DFT results

Calculations on NaAgHgSiTe4 (space group I-4) with TASK yield an electron effective mass of 0.17 m_0. Calculations on CdAlInGeSbAs₃ (space group P1, #1) with HSE06 yield an electron effective mass of 0.05 m_0. Calculations on NaAg₂ScCl₆ (space group R3̄, #148) with PBEsol (remark: doubtful) yield an electron effective mass of 2.16 m_0. Calculations on CaHgBr₂ (space group R3̄m, #166) with PBEsol yield an electron effective mass of 0.32 m_0. Calculations on Ca₃Sc₄O₉ (space group R3̄, #148) with EV93 (remark: doubtful) yield an electron effective mass of 1.48 m_0. With vdW-DF-C09, we obtain for Cu₂InGaO₄ (space group P2/m, #10) an electron effective mass of 0.43 m_0. With r2SCAN+rVV10, we obtain for Ir₂RhP₃I₅Cl (space group Cm, #8) (remark: doubtful: the gap is so narrow that the bands may be inverted) an electron effective mass of 0.44 m_0. Calculations on MgZnSe₂ (space group R3m, #160) with PBEsol+D3(BJ) yield an electron effective mass of 0.12 m_0. Calculations on MgZn₄SSe₄ (space group I4̄m2, #119) with r²SCAN yield an electron effective mass of 0.16 m_0. With PBEsol, we obtain for KLiCdS₂ (space group P3m1, #156) an electron effective mass of 0.21 m_0. With r²SCAN, we obtain for Ba₂AsI (space group R3m, #160) an electron effective mass of 0.59 m_0. With LDA, we obtain for GaPOS₃ (space group P1, #1) (remark: doubtful) an electron effective mass of 0.77 m_0.